compound & symmetry & case & functional & remark & result \\
\hline
ScGaO3 & P63/mmc & - & r²SCAN & - & orientationally averaged effective hole mass (harmonic average) 0.710 m₀ \\
monoclinic SSe$_5$Ti$_3$ & Cm, #8 & - & r2SCAN+rVV10 & doubtful: it includes the strain energy of another functional's geometry & ΔH$_f$ -1.3 eV/atom \\
orthorhombic Ag$_2$CaS$_4$Si & Pmn2$_1$, #31 & - & PET-OMAD-S (machine-learned potential) & - & atomic volume 22 A^3/atom \\
monoclinic H$_8$N$_2$S$_2$Sn$_4$ & C2/c, #15 & ε$_{biax}$ = -1% in the (001) plane & rVV10 & - & atomic volume 16 A^3/atom \\